We ran DFT-PBE on Nb3Sn (Pm-3m, no. 221) (remark: doubtful) and found that its Fermi velocity averaged over the Fermi surface is 2.970 10⁵ m/s. When MoC (Fm-3m, no. 225) (at the lattice parameters of VC) is calculated with DFT (LDA) (remark: doubtful), the Fermi velocity averaged over the Fermi surface is 7.004 10⁵ m/s.